Calculated properties

When monoclinic Ag1 Fe1 Li1 Te2 (space group C2/m, no. 12) is calculated with PBEsol (remark: not the ground state), the ⟨d⟩ from the Fe site to its 6 NNs is 2.678 Å.